Computed values

[r2SCAN] amorphous In-Zn mixed oxide with a molar In-to-Zn ratio of 1:5, Zn atom (neighbours O at 1.95, 1.98 and 1.99 Å; H at 1.61 Å; nearest metal Zn at 2.82 Å; 1.61 Å from the defect) at interstitial H (charge -1; as H on metal; nearest metals Zn at 1.6 Å, Zn at 1.7 Å, Zn at 2.4 Å, Zn at 2.5 Å and In at 3.1 Å) (remark: not checked against measurements; a learned potential made the glass; usually not the lowest form at this charge; without the cell's charged background, about 0.2 eV higher per unit of positive charge; with the core hole its sign may differ): Zn 1s binding energy shift without final-state effects, relative to the Zn average in the defect-free film = 0.23 eV, Zn 1s binding energy shift in the initial-state approximation, relative to the same atom without the defect = -0.10 eV